DFT results

We ran BLYP on hcp Rh (#194) and found that its calculated band gap is 0.00 eV. When Rh (phase not stated) is measured, the band gap is 0 eV (a metal, no gap). We ran r2SCAN on ordered Sn0.5Ge0.4Si0.1 (#8) (uniaxial [010] strain of +1%) and found that its density of states within about 0.2 eV of the Fermi level is 0.035 states/eV per atom, its energy relative to the unstrained cell is 0.740 meV/atom and its uniaxial stress, positive in tension is 0.907 GPa. When ZnHfF6 (Fm-3m) (-3.6% biaxial strain in the (110) plane) is calculated with PET-OMat-S (machine-learned potential), the volume is 16.1 Å³/atom. We ran r2SCAN on ordered BaSe0.5S0.5 (#123) (biaxial ε∥ = +3.6%, (001) plane) (remark: without LO-TO splitting) and found that its top optical phonon is 162 cm-1.